Calculated properties

crystal & system & theory & remark & ⁶⁹Ga isotropic hyperfine coupling [MHz] & anisotropic part (A∥ − a$_{iso}$)/2 of the ⁶⁹Ga hyperfine interaction [MHz] \\
\hline
β-gallia & gallium-site zinc adjacent to gallium-site zinc, charge -1, spin 1/2, on the Ga site with 4 O at a mean 1.84 Å and the Ga site with 4 O at a mean 1.84 Å, about Cs symmetry, nucleus: Ga with 6 O at 1.93 to 2.08 Å, 1.97 Å from the atom with the most spin & r2SCAN on HSE06 geometries & the isotropic part lacks core polarization; in a test radical the isotropic part was over 25% off the all-electron value & -66.7 & 0.49 \\